Task: estimate the r²SCAN result for the FrAlPo₂(1 0 0) surface (space group C2/c) (thickness t = 11.2 Å).
Answer: surface energy 0.2 J/m²

Task: estimate the PET-OMat-S (machine-learned potential) result for the In₄AlP₄Sb(1 0 0) surface (space group I-4m2) (thickness t = 4.2 Å).
Answer: surface energy 0.4 J/m²

Q: What does r²SCAN give for the (001) surface of GaAl4N5 (space group Immm) (21.7 Å film)?
A: The surface energy is 3.4 J/m².

Q: What does AM05 give for the (11-20) surface of TiVMo2N4 (space group P3m1) (5.6 Å film) (remark: doubtful: it includes the strain energy of another functional's geometry)?
A: The surface energy is 2.7 J/m².

Task: estimate the MACE-MPA-0 (machine-learned potential) result for the LaPd₄Sn₆(0 0 1) surface (space group I-42m) (thickness t = 15.0 Å).
Answer: surface energy 0.6 J/m²

Task: estimate the LDA result for the SnPtO₄(1 0 0) surface (space group Cmmm) (thickness t = 9.8 Å) (remark: doubtful: it includes the strain energy of another functional's geometry).
Answer: surface energy 1.8 J/m²

Q: What does r²SCAN give for the Co₃PtCu₃(11-20) surface (space group R3m) (thickness t = 3.8 Å)?
A: The surface energy is 2.0 J/m².

Q: What does GGA-PBEsol give for the (010) surface of SrYAuSe3 (space group P21/m) (8.2 Å film)?
A: The surface energy is 0.6 J/m².

Q: What does r2SCAN+rVV10 give for the Ni₅Si(10-10) surface (space group P-62m) (thickness t = 11.0 Å) (remark: doubtful: it includes the strain energy of another functional's geometry)?
A: The surface energy is 3.0 J/m².

Q: What does OFR2 give for the Ga₂PSb(0 1 0) surface (space group C2/m) (thickness t = 7.3 Å) (remark: doubtful: it includes the strain energy of another functional's geometry)?
A: The surface energy is 0.6 J/m².

Task: estimate the PET-OMat-S (machine-learned potential) result for the Ti₂AgAl₃(11-20) surface (space group P3m1) (thickness t = 5.8 Å).
Answer: surface energy 1.2 J/m²

Q: What does LDA give for the IrIn₂O₆(0 0 1) surface (space group P4₂/mnm) (thickness t = 9.8 Å) (remark: doubtful: it includes the strain energy of another functional's geometry)?
A: The surface energy is 1.9 J/m².

Task: estimate the LDA result for the (010) surface of CoCuInBi (space group Pmc21) (16.4 Å film) (remark: doubtful: it includes the strain energy of another functional's geometry).
Answer: surface energy 0.7 J/m²

Task: estimate the r²SCAN result for the (11-20) surface of Mg2CdZnTe4 (space group R3m) (9.0 Å film).
Answer: surface energy 0.3 J/m²

Q: What does sX-LDA give for the Rb₂PtH₆(1 1 0) surface (space group Fm-3m) (thickness t = 6.0 Å) (remark: doubtful: it includes the strain energy of another functional's geometry)?
A: The surface energy is 0.2 J/m².

Q: What does PBEsol+U give for the CaZnP(1 1 0) surface (space group C2/m) (thickness t = 7.4 Å) (remark: doubtful: it includes the strain energy of another functional's geometry)?
A: The surface energy is 1.1 J/m².

Task: estimate the r²SCAN result for the La₃Ag₂Zn(1 1 0) surface (space group P4/mmm) (thickness t = 7.9 Å).
Answer: surface energy 0.9 J/m²

Q: What does r²SCAN give for the (100) surface of YTi2Ir2 (space group I4/mmm) (4.2 Å film)?
A: The surface energy is 1.8 J/m².

Q: What does vdW-DF-C09 give for the TaIrZn₂(1 0 0) surface (space group I-4m2) (thickness t = 8.3 Å) (remark: doubtful: it includes the strain energy of another functional's geometry)?
A: The surface energy is 2.8 J/m².

Q: What does optPBE-vdW give for the Pd₂Ga₂Al(11-20) surface (space group P-3m1) (thickness t = 8.4 Å) (remark: doubtful: it includes the strain energy of another functional's geometry)?
A: The surface energy is 1.1 J/m².

Task: estimate the GGA-PBEsol result for the (010) surface of W3Mo2Ni (space group Amm2) (9.7 Å film).
Answer: surface energy 3.4 J/m²

Q: What does GGA-PBEsol give for the Zr₄RhGa(1 0 0) surface (space group I422) (thickness t = 13.3 Å)?
A: The surface energy is 2.0 J/m².

Task: estimate the r2SCAN+SOC result for the BaCa₃Pd(10-10) surface (space group P6₃/mmc) (thickness t = 7.0 Å) (remark: doubtful: it includes the strain energy of another functional's geometry).
Answer: surface energy 0.4 J/m²

Q: What does EAM (force field) give for the AuAg(0 0 1) surface (space group Imma) (thickness t = 10.1 Å)?
A: The surface energy is 1.0 J/m².